Computed values

## gas-phase dissociation WCl5(OEt)⁺ → WCl5 + OEt⁺ (rearranged)
ωB97M-V//ωB97X-D3(BJ) results
remark: not checked against measurements; the ion is at best metastable
D(0 K): -0.79 eV